Computed values

## BaSrZr2O6 (Pmm2), -0.5% uniaxial strain along [010]
DFT (PBEsol) results
energy difference ΔE with respect to the unstrained lattice: 0.361 meV/atom
uniaxial stress (+ tensile, − compressive): -1.376 GPa

## phi-AgIn2 (I4/mcm), ε_biax = +3.6% in the (100) plane
DFT (PBEsol) results
remark: doubtful
energy difference ΔE with respect to the unstrained lattice: 14.62 meV/atom

## monoclinic HfPtS4 (P2/m), ε_biax = -0.75% in the (100) plane
SevenNet-0+D3(BJ) (machine-learned potential) results
energy difference ΔE with respect to the unstrained lattice: 0.806 meV/atom
⟨σ∥⟩ (tension positive): -0.922 GPa

## monoclinic InGa6AlN8 (Pm), ε_biax = +0.5% in the (010) plane
GFN1-xTB (tight binding) results
energy difference ΔE with respect to the unstrained lattice: 0.387 meV/atom
⟨σ∥⟩ (tension positive): 0.929 GPa

## trigonal ordered ZnS0.5Se0.5 (P3m1), under uniaxial strain of +1% in the [11-20] direction
SevenNet-0 (machine-learned potential) results
energy difference ΔE with respect to the unstrained lattice: 0.470 meV/atom
uniaxial stress (+ tensile, − compressive): 0.685 GPa

## filled skutterudite LaFe4P12, (001)-plane biaxial strain: +1%, cell clamped out of plane
MACE-MPA-0 (machine-learned potential) results
energy difference ΔE with respect to the unstrained lattice: 3.712 meV/atom
⟨σ∥⟩ (tension positive): 4.110 GPa

## PdNi3 (Cmmm), +1% uniaxial strain along [001], other dimensions held
MACE-MPA-0 (machine-learned potential) results
energy difference ΔE with respect to the unstrained lattice: 1.192 meV/atom
uniaxial stress (+ tensile, − compressive): 3.074 GPa

## tetragonal Th3Ge2 (P4/mbm), ε_biax = -1.5% in the (001) plane
PET-OMat-S (machine-learned potential) results
energy difference ΔE with respect to the unstrained lattice: 5.817 meV/atom
⟨σ∥⟩ (tension positive): -2.336 GPa